First-principles data

Y6GeSi2Te3 (C2/m) | r²SCAN+rVV10 | L*: 66 | a* (CIELAB colour): 2 | b* value: 3 | CIELAB chroma: 4